Q: What does DFT-r2SCAN give for an O atom (bonded to 3 In at 2.06 to 2.26 Å) in amorphous multicomponent oxide with In, Ga and Zn cations in a mole ratio of 3:2:1 (sample 8, generated by quenching, no defect introduced) (remark: such values missed their lab check; a learned potential made the glass; the sign means little, as η is near 1)?
A: The quadrupole coupling C_Q of ¹⁷O is -5.15 MHz and the field-gradient asymmetry η is 0.97.

Q: What does DFT-r2SCAN give for an O atom (bonded to 2 In and 1 Zn; 3.43 Å from the defect) at an O vacancy holding two H (charge 0; as two H on metals; the missing O was bonded to 1 Ga and 3 Zn; nearest metals Zn at 1.9 Å, Zn at 2.0 Å, Zn at 2.5 Å, Ga at 3.2 Å and Zn at 3.3 Å) in amorphous In-Ga-Zn oxide (In:Ga:Zn = 2:1:3) (remark: such values missed their lab check; a learned potential made the glass)?
A: The quadrupole coupling C_Q of ¹⁷O is -3.95 MHz and the field-gradient asymmetry η is 0.48.

Task: estimate the HSE06 on r2SCAN geometries result for an O atom (bonded to 3 In and 1 Ga; 3.40 Å from the defect) at an O vacancy (charge 0; the missing O was bonded to 2 In and 1 Ga; nearest metals In at 1.9 Å, In at 2.1 Å, Ga at 2.1 Å, In at 3.4 Å and In at 3.5 Å) in a-InGaO (In:Ga = 3:1) (remark: such values missed their lab check; a learned potential made the glass; it may ionize in a larger cell).
Answer: quadrupole coupling C_Q of ¹⁷O 2.90 MHz

Task: estimate the DFT-r2SCAN result for an O atom (of a hydroxyl; neighbours Zn at 1.92 Å (which has 3 O), Zn at 2.06 Å (4 O), Ga at 2.22 Å (6 O); H at 0.968 Å; 0.97 Å from the defect) at an O vacancy holding two H (charge +2; as one H on metal and a hydroxyl; the missing O was bonded to 1 In, 1 Ga and 2 Zn; nearest metals Zn at 1.9 Å, Zn at 2.0 Å, Ga at 2.2 Å, In at 2.4 Å and Ga at 3.5 Å) in amorphous multicomponent oxide with In, Ga and Zn cations in a mole ratio of 1:4:1 (remark: such values missed their lab check; a learned potential made the glass; the structure isn't a minimum in HSE06).
Answer: quadrupole coupling C_Q of ¹⁷O -6.64 MHz and field-gradient asymmetry η 0.62

Task: estimate the DFT-r2SCAN result for an O atom (bonded to 3 Ga; 2.89 Å from the defect) at an O vacancy holding one H (charge -1; as H on metal; the missing O was bonded to 2 In and 2 Ga; nearest metals In at 1.8 Å, Ga at 2.0 Å, In at 2.1 Å, Ga at 2.5 Å and Ga at 3.7 Å) in amorphous In-Ga oxide (In:Ga = 1:2) (remark: such values missed their lab check; a learned potential made the glass; metals trap two of the electrons, and in HSE06 such forms are almost never as stable as charge +1).
Answer: quadrupole coupling C_Q of ¹⁷O 5.17 MHz and field-gradient asymmetry η 0.72

Q: What does HSE06 on r2SCAN geometries give for an O atom (bonded to 3 In and 1 Zn; 3.93 Å from the defect) at interstitial H (charge -1; as a hydroxyl; nearest metals Zn at 2.4 Å, In at 2.6 Å, In at 2.7 Å, In at 3.0 Å and In at 3.3 Å) in amorphous multicomponent oxide with In, Ga and Zn cations in a mole ratio of 4:1:1 (remark: such values missed their lab check; a learned potential made the glass; metals trap two of the electrons, and in HSE06 such forms are almost never as stable as charge +1; includes a lasting rearrangement of the glass)?
A: The quadrupole coupling C_Q of ¹⁷O is 3.55 MHz.

Q: What does HSE06 on r2SCAN geometries give for an O atom (bonded to 1 In and 2 Ga; 3.61 Å from the defect) at an O vacancy (charge +2; the missing O was bonded to 1 In and 2 Ga; nearest metals Ga at 2.5 Å, In at 2.7 Å, In at 3.4 Å, Ga at 3.6 Å and Ga at 3.7 Å) in a-InGaO (In:Ga = 1:5) (remark: such values missed their lab check; a learned potential made the glass; includes a lasting rearrangement of the glass)?
A: The quadrupole coupling C_Q of ¹⁷O is 6.86 MHz.

Q: What does HSE06 on r2SCAN geometries give for an O atom (bonded to 4 Ga; 2.98 Å from the defect) at interstitial H (charge -1; as H on metal; nearest metals Ga at 1.5 Å, Ga at 2.6 Å, Ga at 2.6 Å, Ga at 2.7 Å and Ga at 3.4 Å) in amorphous Ga₂O₃ (remark: such values missed their lab check; a learned potential made the glass; usually not the lowest form at this charge)?
A: The quadrupole coupling C_Q of ¹⁷O is -2.44 MHz.

Q: What does HSE06 on r2SCAN geometries give for an O atom (bonded to 1 In, 1 Ga and 1 Zn at 1.82 to 2.11 Å) in amorphous In-Ga-Zn oxide (In:Ga:Zn = 3:1:1) (defect-free, quenched sample 7) (remark: such values missed their lab check; a learned potential made the glass)?
A: The quadrupole coupling C_Q of ¹⁷O is 5.41 MHz.

Q: What does HSE06 on r2SCAN geometries give for an O atom (bonded to 4 Zn; 3.23 Å from the defect) at an O vacancy (charge +2; the missing O was bonded to 4 Zn; nearest metals Zn at 2.1 Å, Zn at 2.6 Å, Zn at 2.7 Å, Zn at 2.8 Å and Zn at 3.4 Å) in amorphous Ga-Zn oxide (Ga:Zn = 1:5) (remark: such values missed their lab check; a learned potential made the glass)?
A: The quadrupole coupling C_Q of ¹⁷O is 1.72 MHz.

Q: What does DFT-r2SCAN give for an O atom (bonded to 2 Ga and 2 Zn; 3.70 Å from the defect) at an O vacancy (charge +2; the missing O was bonded to 1 Ga and 3 Zn; nearest metals Ga at 1.8 Å, Zn at 2.2 Å, Zn at 2.3 Å, Zn at 2.3 Å and Zn at 3.1 Å) in amorphous Ga-Zn oxide (Ga:Zn = 1:2) (remark: such values missed their lab check; a learned potential made the glass)?
A: The quadrupole coupling C_Q of ¹⁷O is 1.44 MHz and the field-gradient asymmetry η is 0.52.

Q: What does LAK on r2SCAN geometries give for an O atom (bonded to 2 In and 1 Ga; 3.72 Å from the defect) at interstitial H (charge -1; as a hydroxyl; nearest metals Ga at 2.2 Å, Zn at 2.4 Å, Zn at 2.5 Å, Ga at 2.5 Å and Zn at 2.6 Å) in amorphous multicomponent oxide with In, Ga and Zn cations in a mole ratio of 1:2:1 (remark: such values missed their lab check; a learned potential made the glass; metals trap two of the electrons, and in HSE06 such forms are almost never as stable as charge +1; includes a lasting rearrangement of the glass)?
A: The quadrupole coupling C_Q of ¹⁷O is 4.60 MHz.

Task: estimate the HSE06 on r2SCAN geometries result for an O atom (bonded to 1 In and 3 Zn; 3.39 Å from the defect) at an O vacancy (charge 0; the missing O was bonded to 2 In and 1 Zn; nearest metals Zn at 1.6 Å, In at 1.7 Å, In at 1.8 Å, In at 3.3 Å and Zn at 3.6 Å) in a-InZnO (In:Zn = 1:2) (remark: such values missed their lab check; a learned potential made the glass).
Answer: quadrupole coupling C_Q of ¹⁷O 3.28 MHz

Task: estimate the LAK on r2SCAN geometries result for an O atom (bonded to 3 Ga; 3.32 Å from the defect) at interstitial H (charge -1; as a hydroxyl; nearest metals Ga at 2.3 Å, Zn at 2.5 Å, Ga at 2.7 Å, Zn at 2.8 Å and Ga at 2.9 Å) in amorphous Ga-Zn oxide (Ga:Zn = 2:1) (remark: such values missed their lab check; a learned potential made the glass; metals trap two of the electrons).
Answer: quadrupole coupling C_Q of ¹⁷O 5.38 MHz

Q: What does HSE06 on r2SCAN geometries give for an O atom (bonded to 4 In; 3.10 Å from the defect) at interstitial H (charge +1; as a hydroxyl; nearest metals In at 2.7 Å, Zn at 2.7 Å, In at 2.8 Å, In at 2.9 Å and In at 3.2 Å) in amorphous In-Zn oxide (In:Zn = 5:1) (remark: such values missed their lab check; a learned potential made the glass; includes a lasting rearrangement of the glass)?
A: The quadrupole coupling C_Q of ¹⁷O is -1.47 MHz.

Q: What does LAK on r2SCAN geometries give for an O atom (bonded to 1 In, 1 Ga and 1 Zn; 2.86 Å from the defect) at an O vacancy holding one H (charge -1; as H on metal; the missing O was bonded to 1 In and 3 Zn; nearest metals Zn at 1.7 Å, Zn at 1.9 Å, In at 2.0 Å, Zn at 2.1 Å and Zn at 3.3 Å) in amorphous multicomponent oxide with In, Ga and Zn cations in a mole ratio of 3:1:2 (remark: such values missed their lab check; a learned potential made the glass; it may ionize in a larger cell; metals trap two of the electrons, and in HSE06 such forms are almost never as stable as charge +1)?
A: The quadrupole coupling C_Q of ¹⁷O is 5.09 MHz.

Task: estimate the HSE06 on r2SCAN geometries result for an O atom (bonded to 2 In and 2 Ga; 2.60 Å from the defect) at an O vacancy holding one H (charge -1; as H on metal; the missing O was bonded to 3 In and 1 Ga; nearest metals In at 1.9 Å, Ga at 2.1 Å, In at 2.1 Å, In at 2.6 Å and In at 3.3 Å) in a-InGaO (In:Ga = 2:1) (remark: such values missed their lab check; a learned potential made the glass; the structure isn't a minimum in HSE06; it may ionize in a larger cell; metals trap two of the electrons, and in HSE06 such forms are almost never as stable as charge +1).
Answer: quadrupole coupling C_Q of ¹⁷O -3.55 MHz

Q: What does LAK on r2SCAN geometries give for an O atom (bonded to 2 In and 1 Ga; 2.99 Å from the defect) at interstitial H (charge -1; as a hydroxyl; nearest metals In at 2.4 Å, In at 2.5 Å, In at 2.7 Å, In at 2.9 Å and Ga at 3.2 Å) in amorphous In-Ga-Zn oxide (In:Ga:Zn = 10:1:1) (remark: such values missed their lab check; a learned potential made the glass; it may ionize in a larger cell; metals trap two of the electrons, and in HSE06 such forms are almost never as stable as charge +1; includes a lasting rearrangement of the glass)?
A: The quadrupole coupling C_Q of ¹⁷O is 4.59 MHz.

Task: estimate the DFT-r2SCAN result for an O atom (bonded to 3 In; to 4 In without the defect; 2.76 Å from the defect) at an O vacancy holding one H (charge +1; as H on metal; the missing O was bonded to 3 In; nearest metals In at 1.7 Å, In at 2.0 Å, In at 3.3 Å, Zn at 3.5 Å and In at 3.6 Å) in a-InZnO (In:Zn = 2:1) (remark: such values missed their lab check; a learned potential made the glass; includes a lasting rearrangement of the glass).
Answer: quadrupole coupling C_Q of ¹⁷O 4.68 MHz and field-gradient asymmetry η 0.29

Q: What does HSE06 on r2SCAN geometries give for an O atom (bonded to 2 Ga and 1 Zn; 3.26 Å from the defect) at an O vacancy (charge 0; the missing O was bonded to 2 Ga and 1 Zn; nearest metals Ga at 1.4 Å, Zn at 1.9 Å, Ga at 2.0 Å, Ga at 3.3 Å and Ga at 3.4 Å) in a-GaZnO (Ga:Zn = 1:1) (remark: such values missed their lab check; a learned potential made the glass)?
A: The quadrupole coupling C_Q of ¹⁷O is 5.16 MHz.

Task: estimate the DFT-r2SCAN result for an O atom (bonded to 1 Ga and 2 Zn; 2.73 Å from the defect) at interstitial H (charge -1; as H on metal; nearest metals Ga at 1.6 Å, Zn at 2.0 Å, Ga at 3.1 Å, Zn at 3.1 Å and Zn at 3.2 Å) in a-GaZnO (Ga:Zn = 5:1) (remark: such values missed their lab check; a learned potential made the glass; usually not the lowest form at this charge; includes a lasting rearrangement of the glass).
Answer: quadrupole coupling C_Q of ¹⁷O 5.55 MHz and field-gradient asymmetry η 0.29

Q: What does DFT-r2SCAN give for an O atom (bonded to 2 In and 2 Zn; 2.68 Å from the defect) at interstitial H (charge -1; as a hydroxyl; nearest metals Zn at 2.3 Å, In at 2.5 Å, Zn at 2.5 Å, Zn at 2.7 Å and In at 3.0 Å) in a-InZnO (In:Zn = 1:1) (remark: such values missed their lab check; a learned potential made the glass; it may ionize in a larger cell; metals trap two of the electrons, and in HSE06 such forms are almost never as stable as charge +1; includes a lasting rearrangement of the glass)?
A: The quadrupole coupling C_Q of ¹⁷O is 2.48 MHz and the field-gradient asymmetry η is 0.68.

Task: estimate the LAK on r2SCAN geometries result for an O atom (bonded to 1 Ga and 2 Zn; to 1 In, 1 Ga and 2 Zn without the defect; 3.56 Å from the defect) at an O vacancy holding one H (charge -1; as H on metal; the missing O was bonded to 2 In and 1 Zn; nearest metals In at 1.8 Å, In at 1.9 Å, Zn at 2.2 Å, Ga at 2.8 Å and Ga at 3.0 Å) in amorphous InGaZnO4 (remark: such values missed their lab check; a learned potential made the glass; the structure isn't a minimum in HSE06; it may ionize in a larger cell; metals trap two of the electrons, and in HSE06 such forms are almost never as stable as charge +1; the sign means little, as η is near 1).
Answer: quadrupole coupling C_Q of ¹⁷O 3.16 MHz

Task: estimate the HSE06 on r2SCAN geometries result for an O atom (bonded to 3 Ga at 1.84 to 1.95 Å) in amorphous multicomponent oxide with In, Ga and Zn cations in a mole ratio of 2:3:1 (sample 5, generated by quenching, no defect introduced) (remark: such values missed their lab check; a learned potential made the glass).
Answer: quadrupole coupling C_Q of ¹⁷O 4.91 MHz

Task: estimate the HSE06 on r2SCAN geometries result for an O atom (bonded to 2 In and 1 Zn; 2.73 Å from the defect) at an O vacancy holding two H (charge 0; as two H on metals; the missing O was bonded to 3 In and 1 Zn; nearest metals In at 2.0 Å, Zn at 2.1 Å, In at 2.2 Å, In at 2.3 Å and Zn at 3.6 Å) in amorphous multicomponent oxide with In, Ga and Zn cations in a mole ratio of 2:1:2 (remark: such values missed their lab check; a learned potential made the glass).
Answer: quadrupole coupling C_Q of ¹⁷O 3.11 MHz

Task: estimate the LAK on r2SCAN geometries result for an O atom (bonded to 2 In and 1 Ga; 3.65 Å from the defect) at interstitial H (charge +1; as a hydroxyl; nearest metals Ga at 2.4 Å, Ga at 2.5 Å, Ga at 2.5 Å, Ga at 2.6 Å and In at 3.2 Å) in a-InGaO (In:Ga = 1:1) (remark: such values missed their lab check; a learned potential made the glass).
Answer: quadrupole coupling C_Q of ¹⁷O 5.03 MHz

Q: What does HSE06 on r2SCAN geometries give for an O atom (bonded to 1 In and 2 Zn at 1.94 to 2.09 Å) in amorphous In-Zn oxide (In:Zn = 1:3) (defect-free, quenched sample 7) (remark: such values missed their lab check; a learned potential made the glass)?
A: The quadrupole coupling C_Q of ¹⁷O is -4.98 MHz.

Q: What does DFT-r2SCAN give for an O atom (bonded to 1 In and 3 Zn at 1.96 to 2.19 Å) in amorphous In-Ga-Zn oxide (In:Ga:Zn = 1:1:4) (defect-free, quenched sample 5) (remark: such values missed their lab check; a learned potential made the glass)?
A: The quadrupole coupling C_Q of ¹⁷O is -1.95 MHz and the field-gradient asymmetry η is 0.83.

Q: What does LAK on r2SCAN geometries give for an O atom (bonded to 3 In; 3.31 Å from the defect) (the higher in coupling of 2 such) at interstitial H (charge +1; as a hydroxyl; nearest metals In at 2.7 Å, In at 2.7 Å, In at 2.7 Å, In at 3.2 Å and In at 3.8 Å) in amorphous In₂O₃ (remark: such values missed their lab check; a learned potential made the glass; the structure isn't a minimum in HSE06)?
A: The quadrupole coupling C_Q of ¹⁷O is 4.59 MHz.

Q: What does DFT-r2SCAN give for an O atom (bonded to 1 In, 1 Ga and 1 Zn; 3.01 Å from the defect) at an O vacancy holding one H (charge -1; as H on metal; the missing O was bonded to 1 In, 1 Ga and 1 Zn; nearest metals Ga at 1.7 Å, In at 2.2 Å, Zn at 2.4 Å, Zn at 3.1 Å and Zn at 3.2 Å) in amorphous multicomponent oxide with In, Ga and Zn cations in a mole ratio of 1:1:2 (remark: such values missed their lab check; a learned potential made the glass; it may ionize in a larger cell; metals trap two of the electrons, and in HSE06 such forms are almost never as stable as charge +1)?
A: The quadrupole coupling C_Q of ¹⁷O is 5.33 MHz and the field-gradient asymmetry η is 0.81.